r²SCAN run on cubic C1 Si1 (F4̄3m, cubic), Nb_Si at the C-core Lomer edge dislocation, Burgers vector 1/2⟨110⟩, line along ⟨110⟩, glide plane (001), core structure: 5/7 ring, one defect per 12.3 Å of line (remark: the crystal between the cell's cores is strongly sheared) finished: distance from Nb to its nearest atom (in the bulk, charge +1) = 2.02 Å, Löwdin charge of Nb (in the bulk, charge +1) = 1.21 e